{"formula": "Zr2Ni2AlSb", "sg": "R3m", "xc": "r2SCAN", "D_calc [g/cm^3]": 6.82, "signed distance to the hull of all other phases (positive above) [meV atom⁻¹]": -61, "E_coh [eV/atom]": 5.23}
{"formula": "PdNb2S4", "sg": "Pbam", "xc": "r2SCAN+rVV10", "calculated energy band gap [eV]": 0.00}
{"formula": "4H-AlN", "sg": "P63mc", "xc": "r2SCAN", "atomic volume [Å³ per atom]": 10.4}
{"formula": "Na2MnRuO4", "sg": "P2/m", "xc": "HSE06", "formation energy [eV/atom]": -1.56}